Calculated properties

Compound	Case	Theory	Remark	Result
hydrolysis of the Ga–O bond in the Ga<sub>2</sub>O<sub>3</sub> cluster model GaF<sub>2</sub>(H<sub>2</sub>O)-OGa(OH)<sub>2</sub>(H<sub>2</sub>O) by H2O in aqueous solution	hydrolytic cleavage in neat water with 3 additional explicit waters	r2SCAN-D4/SMD//B3LYP-D4	this method missed its lab check; includes the metal's uptake of water; the metal may hold too few waters; forms with a further bridge, which can be much lower, were left out	G<sub>rel</sub> of the reactant complex (RC) at 25 °C, with the infinitely separated reactants set to zero -39.1 kJ/mol; relative Gibbs free energy of the Ga–O cleavage TS at 25 °C (separated reactants = 0) -3.8 kJ/mol; ΔG of the product complex vs. separated reactants (25 °C) -23.7 kJ/mol
cleavage of the Si–H bond in the Si(GeH<sub>3</sub>)(SiH<sub>3</sub>)<sub>2</sub>–H cluster model of SiGe by HF<sub>2</sub>⁻ in aqueous solution	direct reaction in 1 M etchant without forming an adduct, 3 extra explicit solvent waters	ωB97M-V/C-PCM//B3LYP-D4	this method missed its lab check	G<sub>rel</sub> of the reactant complex (RC) at 25 °C, with the infinitely separated reactants set to zero 42.5 kJ/mol; free energy barrier measured from the isolated reactants at 25 °C for forming Si–F and breaking Si–H with H transfer 97.9 kJ/mol; ΔG of the product complex vs. separated reactants (25 °C) -32.6 kJ/mol
H<sub>2</sub>O<sub>2</sub>-mediated cleavage of the Ge–N bond in aqueous solution (O–O bond preserved, oxidised germanium nitride surface modelled as a Ge(OH)<sub>3</sub>-NH<sub>2</sub> cluster)	3 added explicit waters, c(etchant) = 1 mol/L, along the associative path	PBE0-D3(BJ)/SMD//B3LYP-D4	this method missed its lab check	G<sub>rel</sub> of the reactant complex (RC) at 25 °C, with the infinitely separated reactants set to zero 5.9 kJ/mol; G<sub>rel</sub> of the 1st TS (Ge–O formation with 2-fold H transfer, 25 °C, separated reactants as reference) 39.5 kJ/mol; Gibbs free energy at 25 °C of adduct intermediate Int1 referenced to the infinitely separated reactants -13.4 kJ/mol; relative free energy of TS2 at 25 °C (Ge-O bond formation, separated reactants taken as zero) 27.5 kJ/mol; Gibbs energy ΔG of the 2nd intermediate (addition complex) relative to the infinitely separated reactants at 25 °C 20.0 kJ/mol; Gibbs free energy of TS3 (3 H transfers) relative to the separated reactants at 25 °C 33.9 kJ/mol
aqueous oxidation of the Si-Si bond of SiH(GeH3)2-SiH3 (a cluster model of SiGe) by peracetic acid	3 additional explicit water molecules, 1 M etchant, single-step oxidation	PBE0-D3(BJ)/SMD//B3LYP-D4	this method missed its lab check	G<sub>rel</sub> of the reactant complex (RC) at 25 °C, with the infinitely separated reactants set to zero 21.8 kJ/mol; Gibbs energy of the transition state relative to the separated reactants (2 Si-O bonds form, Si-Si breaks, O-O breaks and 2 H transfers, 25 °C) 101.2 kJ/mol; ΔG of the product complex vs. separated reactants (25 °C) -435.2 kJ/mol
Al–O bond cleavage in AlF<sub>2</sub>(H<sub>2</sub>O)-OAl(OH)<sub>2</sub>(H<sub>2</sub>O) (a cluster model of Al<sub>2</sub>O<sub>3</sub>) by HF<sub>2</sub>⁻ in aqueous solution	3 additional explicit waters, etchant concentration 1 mol/L, via initial coordination of the entering group to the metal	ωB97M-V/SMD//B3LYP-D4	this method missed its lab check; includes the metal's uptake of water; the metal may hold too few waters; forms with a further bridge, which can be much lower, were left out	G<sub>rel</sub> of the reactant complex (RC) at 25 °C, with the infinitely separated reactants set to zero -10.5 kJ/mol; ΔG<sub>TS1</sub> relative to the sum of the isolated reactants (Al–F bond making, T = 25 °C) 2.3 kJ/mol; free-energy difference at 25 °C (first intermediate, with the bond intact and a non-water entering group attached to the metal, minus separated reactants) -57.0 kJ/mol; ΔG(separated reactants → TS2) for Al–F bond formation with transfer of H at 25 °C -30.8 kJ/mol; second-intermediate free energy referenced to the free reactants (bond not yet broken, entering group other than water bonded to the metal, 25 °C) -69.6 kJ/mol; Gibbs free energy of TS3 (Al-O bond cleavage) relative to the separated reactants at 25 °C -40.7 kJ/mol
aqueous oxidation of the Si-H bond of Si-H on the dimer of a nine-atom cage cut from Si(100) and capped with H (a cluster model of silicon) by peracetic acid	3 additional explicit water molecules, 1 M etchant, single-step oxidation	ωB97M-V/C-PCM//B3LYP-D4	this method missed its lab check	G<sub>rel</sub> of the reactant complex (RC) at 25 °C, with the infinitely separated reactants set to zero 32.6 kJ/mol; ΔG of the product complex vs. separated reactants (25 °C) -379.2 kJ/mol
the aqueous cleavage of the In-O bond of In(OH)2(H2O)-OIn(OH)2(H2O) (a cluster model of In2O3) by OH⁻	3 further explicit waters, etchant at 1 mol/L, hydrolysis	r2SCAN-D4/SMD//B3LYP-D4	this method missed its lab check; includes the metal's uptake of water; the metal may hold too few waters; forms with a further bridge, which can be much lower, were left out	G<sub>rel</sub> of the reactant complex (RC) at 25 °C, with the infinitely separated reactants set to zero -70.6 kJ/mol; relative Gibbs free energy of the In–O cleavage TS at 25 °C (separated reactants = 0) -44.2 kJ/mol; ΔG of the product complex vs. separated reactants (25 °C) -47.8 kJ/mol
cleavage of the Ga–N bond by HF in water for the Ga(OH)<sub>2</sub>(H<sub>2</sub>O)-NH<sub>2</sub> cluster model of GaN	3 additional explicit waters, etchant concentration 1 mol/L, via initial coordination of the entering group to the metal	PBE0-D3(BJ)/SMD//B3LYP-D4	this method missed its lab check; includes the metal's uptake of water; the metal may hold too few waters	G<sub>rel</sub> of the reactant complex (RC) at 25 °C, with the infinitely separated reactants set to zero 9.4 kJ/mol; G<sub>rel</sub> of the 1st TS (Ga–F formation with 3-fold H transfer, 25 °C, separated reactants as reference) 22.1 kJ/mol; Gibbs free energy of the intermediate (bond intact, new non-water ligand on the metal) relative to the separated reactants at 25 °C -12.7 kJ/mol; Gibbs energy of the Ga–N cleavage transition state (TS2) at 25 °C measured from the reactants at infinite separation 31.7 kJ/mol; ΔG of the product complex vs. separated reactants (25 °C) -15.9 kJ/mol
hydrolysis of the Si–Ge bond in the SiGe cluster model SiH(GeH<sub>3</sub>)(OH)-GeH<sub>3</sub> by H2O in aqueous solution	neat H₂O, direct path not via an adduct, 3 added explicit H₂O	ωB97M-V/C-PCM//B3LYP-D4	this method missed its lab check	G<sub>rel</sub> of the reactant complex (RC) at 25 °C, with the infinitely separated reactants set to zero 18.9 kJ/mol; TS1 Gibbs energy at 25 °C referenced to the separated reactants (silicon–oxygen bond formation, silicon–germanium bond cleavage and hydrogen transfer) 91.6 kJ/mol; ΔG of the intermediate vs. separated reactants (bond broken, new group bound to the center, 25 °C) 70.4 kJ/mol; ΔG of the product complex vs. separated reactants (25 °C) -66.1 kJ/mol
the aqueous cleavage of the Ge-Si bond of GeF3-SiH3 (a cluster model of SiGe) by HF2⁻	3 further explicit waters, etchant at 1 mol/L, associative path	LC-ωPBE-D3(BJ)/SMD//B3LYP-D4	this method missed its lab check	G<sub>rel</sub> of the reactant complex (RC) at 25 °C, with the infinitely separated reactants set to zero 28.6 kJ/mol; Gibbs free energy at 25 °C of adduct intermediate Int1 referenced to the infinitely separated reactants -3.2 kJ/mol; ΔG(separated reactants → TS2) for Ge–F bond formation with transfer of H at 25 °C 11.2 kJ/mol; Gibbs energy ΔG of the 2nd intermediate (addition complex) relative to the infinitely separated reactants at 25 °C 9.2 kJ/mol; G(TS3, Ge-Si breaking + H transfer) − G(separated reactants) at 25 °C 141.0 kJ/mol; ΔG of the product complex vs. separated reactants (25 °C) -41.8 kJ/mol
Si–H bond cleavage in SiH<sub>3</sub>-H by HF in aqueous solution	3 added explicit waters, c(etchant) = 1 mol/L, along the associative path	DLPNO-CCSD(T)/CBS//B3LYP-D4 plus ωB97M-V/SMD solvation	this method missed its lab check	G<sub>rel</sub> of the reactant complex (RC) at 25 °C, with the infinitely separated reactants set to zero 26.3 kJ/mol; ΔG(separated reactants → intermediate adduct) at 25 °C 97.0 kJ/mol; ΔG of the product complex vs. separated reactants (25 °C) -46.9 kJ/mol
Ge–Si bond oxidation in Ge(SiH<sub>3</sub>)(OH)<sub>2</sub>-SiH<sub>3</sub> (SiGe model cluster) by aqueous ClO⁻	explicit solvation by 3 extra waters, 1 molar etchant, oxidation in more than one elementary step	LC-ωPBE-D3(BJ)/SMD//B3LYP-D4	this method missed its lab check	G<sub>rel</sub> of the reactant complex (RC) at 25 °C, with the infinitely separated reactants set to zero 22.5 kJ/mol; ΔG<sub>TS1</sub> relative to the sum of the isolated reactants (Si–O bond making, T = 25 °C) 43.6 kJ/mol; free energy of the intermediate before bond cleavage with respect to the isolated reactants at 25 °C 45.3 kJ/mol; Gibbs energy of the second transition state relative to the separated reactants (Ge-O forms, Ge-Si breaks and O-Cl breaks, 25 °C) 63.2 kJ/mol; ΔG of the product complex vs. separated reactants (25 °C) -412.5 kJ/mol